{"formula": "tetragonal YB4(100)/tetragonal AgInS2(101) interface", "xc": "r²SCAN+rVV10", "minimum interfacial distance [Å]": 1.84, "interface dipole [eV]": -1.23}
{"formula": "orthorhombic Sc2S3(001)/rhombohedral Cs2O(0001)", "xc": "r²SCAN+rVV10 with HSE06 band edges", "Ev(Sc2S3) - Ev(Cs2O) [eV]": -1.20, "Ec(Sc2S3) - Ec(Cs2O) [eV]": -1.54}
{"formula": "monoclinic As2Te3(100)/α-SeO2(100)", "xc": "r²SCAN+rVV10 with HSE06 band edges", "Ev(As2Te3) - Ev(SeO2) [eV]": 4.01, "Ec(As2Te3) - Ec(SeO2) [eV]": -0.34}
{"formula": "cementite-type Cr3C(010)/tetragonal BaTiO3(110) interface", "xc": "r²SCAN+rVV10", "remark": "this method failed a lab check: work of separation", "interfacial work of separation [J m⁻²]": 2.60}
{"formula": "VPt3/Ga2AsP(110)", "xc": "DFT (r2SCAN)", "specific interface energy γi [J m⁻²]": 0.36}
{"formula": "Pm-3m PrB6(111) on Pm-3m KMnF3(111)", "xc": "r²SCAN+rVV10", "minimum interfacial distance [Å]": 2.21, "interface dipole [eV]": -0.97}
{"formula": "α-Mg3Sb2(0001)/cubic AlAs(110)", "xc": "r²SCAN+rVV10 with HSE06 band edges", "Ev(Mg3Sb2) - Ev(AlAs) [eV]": 0.63, "Ec(Mg3Sb2) - Ec(AlAs) [eV]": -0.83}
{"formula": "Sr0.5Ca0.5HfO3/LaSc0.5In0.5O3 heterojunction (substrate: Sr0.5Ca0.5HfO3(001))", "xc": "a dielectric-dependent hybrid + SOC", "remark": "this method failed a lab check: barrier for electrons", "Ec(LaSc0.5In0.5O3) - Ec(Sr0.5Ca0.5HfO3) [eV]": 0.560}